monoclinic Sb₈Te₃S₉ in Pm; rVV10; E_form: -0.30 eV per atom